crystal  space group  case  functional  remark  result
Cd4Zn2SeS3Te2  Cm  -  HSE  -  theoretical band gap 0.56 eV
cubic perovskite BaFeO3  -  Zr_Ba defect, 1 in every 8 substituted  HSE  doubtful: it includes the strain energy of another functional's geometry  substitution energy -3.24 eV